Computed values

Compound & Symmetry & Case & Theory & Remark & Result \\
\hline
monoclinic HfO2 & P21/c & Co on Hf's site, charge +2, spin 3/2, about C1 symmetry, nucleus: Co with 6 O at 1.84 to 1.97 Å, part of the defect and with the most spin & DD-PBE0 on HSE06 geometries & not checked against measurements; a lower, rearranged state exists; the ground state is unsure & quadrupolar coupling constant CQ of ⁵⁹Co -149 MHz \\
silicon & - & C_Si–Co_i complex, charge 0, spin 1/2, about C2v symmetry, nucleus: Co with 9 Si at 2.34 to 2.66 Å, part of the defect and with the most spin & HSE06 & not checked against measurements & quadrupolar coupling constant CQ of ⁵⁹Co -114 MHz; quadrupole asymmetry parameter 0.22 \\